HSeY(001) (P4/nmm) was studied in r²SCAN+rVV10, where its surface energy equals 0.44 J/m².

In the lab, BiLi3 (Fm-3m) shows a band gap of 0.7 eV (thermal gap). Within HSE06+D3, BiLi3 (Fm-3m) is found to have a calculated band gap of 0.88 eV.

Within VASP (PBEsol, Makov-Payne), HfO2 containing an isolated tin atom at chemical potential Δμ(O) = −2 eV is found to have a depth of the first electron of 0.444 eV, an optical depth of the first electron of 1.40 eV, a correlation energy U of -0.226 eV and a binding energy of 0.000 eV.

GaSe doped to 10^17 cm⁻³ with cadmium and grown at 700 °C with the anion chemical potential a fraction 1 of the way from the anion-poor to the anion-rich limit was studied in VASP (PBEsol), where its log10 of the holes per cm³ equals 16.93, its log10 of the compensating charge per cm³ equals 15.61 and its supersaturation equals -0.157 eV.